Computed values

r2SCAN+rVV10 gives dicarbonyl(cyclopentadienyl)(ethyl)ruthenium adsorbed on a full inhibitor layer of bis(dimethylamino)dimethylsilane (bound by SiMe2(NMe2)2 + H* → SiC4H12N* + C2H7N; 2.1 per nm²), less one molecule per cell, on non-crystalline SiO2 with 4.1 surface OH groups per square nanometer (supercell area of 1.45 nm²) (remark: one patch of a glass that a learned potential made; the reference layer relaxed to a lower form; the slab has a lower form) a d_min(H_molecule–Si_surface) of 2.94 Å, an elevation of the precursor's Ru above the highest non-hydrogen atom of the undisturbed layer of 0.4 Å and an adsorbate net charge from Bader analysis of 0.00 e.